DFT results

Task: estimate the HISS result for the As-As pair (As(Si)–As(Si)) in diamond cubic silicon (M_tot = 1 μ_B at q = +1, M_tot = 0 μ_B at q = 0) (remark: it has rearranged away from the named sites; the pair isn't bound at some charges; one vibration describes it poorly; such values missed their lab check).
Answer: Huang–Rhys factor in charge state +1, starting from the geometry of charge state 0 52, effective vibrational energy ħΩ of the charge +1 state along the +1/0 configuration coordinate 15 meV, Huang–Rhys factor in charge state 0, starting from the geometry of charge state +1 12, effective vibrational energy ħΩ of the charge 0 state along the +1/0 configuration coordinate 12 meV, full width at half maximum of the emission band at 0 K for electron capture at charge +1 0.05 eV and spectral width of the emission at T = 0 K (h⁺ capture, initial q = 0) 0.17 eV

Q: What does transition-state theory on PBEsol with r2SCAN+rVV10's prefactor give for a lone Nb adatom at a square-microfaceted A step on Os(0001) (remark: the same calculation in r2SCAN+rVV10 missed its lab check on barriers; the prefactor is assumed, and may be tenfold off)?
A: The interlayer mass-transport rate per path, exchange mechanism, downward, at 25 °C is 0.00048 s⁻¹, the interlayer mass-transport rate per path, exchange mechanism, downward, at 100 °C is 0.71 s⁻¹, the interlayer mass-transport rate per path, exchange mechanism, downward, at 250 °C is 2900 s⁻¹ and the interlayer mass-transport rate per path, exchange mechanism, downward, at 400 °C is 300000 s⁻¹.

Q: What does PBEsol give for the band of the Mo-O stretch of O bonded to Mo (one mode per cell) at the reacting site after the step MoO2Cl* → MoO2* + Cl* (earlier: MoO2Cl2 dissociates at its bond to Cl) on unpassivated Ge(100) reconstructed into asymmetric dimers with p(2×2) periodicity (1.3 nm² surface cell) (remark: the product may have lower forms)?
A: The harmonic frequency ω is 945 1/cm.

Task: estimate the HSE06 result for the La-Nb pair (La(Hf)–Nb(Hf)) in monoclinic hafnia (No. 14) (charge +1, spin 1/2, about C1 symmetry, nucleus: Nb with 7 O at 1.87 to 2.27 Å, part of the defect, 4.62 Å from the atom with the most spin) (remark: transition-metal guests' couplings missed their lab check).
Answer: smallest-magnitude principal value of the ⁹³Nb hyperfine tensor 0.03 MHz, principal component of A(⁹³Nb) with the second-largest absolute value -0.50 MHz, largest-magnitude ⁹³Nb A-tensor eigenvalue -0.67 MHz and core contribution to the ⁹³Nb Fermi contact term 0.00 MHz

Q: What does HSE06 give for Cu on Al's site in alpha-Al2O3 (R-3c) (net spin 1 μB at charge +1 and 2 μB at charge 0) (remark: such barriers missed their lab check, and real ones can be far lower)?
A: The hole capture barrier E_b (classical, CCD, initial charge state q = 0) is 0.08 eV.

Task: estimate the r2SCAN+rVV10 result for a shorted parallel-plate capacitor made of (0001)-oriented WZ Al0.67Sc0.33N and (111)-oriented, titanium-terminated TiN electrodes (8 cation planes thick, ordered alloy with zigzag chains of the rarer cation, rock-salt TiN strained to fit the film, abrupt single-domain model, with Pt in place of the metal of the electrode's first plane at its top interface, polarized away from the top interface, planes counted from the interface that the polarization points away from) (remark: not checked against measurements; the electrode is strained by up to 5.6%; an electrode reconstructed).
Answer: polar cation–anion offset (out of plane, cation plane no. 7) 0.50 Å and polar cation–anion offset (out of plane, cation plane no. 8) 0.53 Å

Task: estimate the r2SCAN result for TiAl (P4/mmm) (L10 structure, in tension along [100], other stresses relaxed) (remark: run without spin, though a magnetic state lies lower at the highest stress).
Answer: stiffness of the softest long-wavelength acoustic mode at a tensile strain of 10% 13.7 GPa and stiffness of the softest long-wavelength acoustic mode at a tensile strain of 12.5% 12.7 GPa

Task: estimate the r2SCAN ΔSCF result for the Al-Ga pair (Al(Ti)–Ga(Ti)) in rutile (titania) (charge -2, atom: Ga with 6 O at 1.96 to 1.99 Å, part of the defect) (remark: such values missed their lab check, which had only other elements).
Answer: ΔE_B(Ga 2p) relative to Ga_Ti (q = -1) 0.00 eV, Ga 2p initial-state CLS vs. Ga_Ti (q = -1) -0.01 eV and final-state contribution to the Ga 2p core-level shift relative to Ga on the Ti site in charge state -1 0.01 eV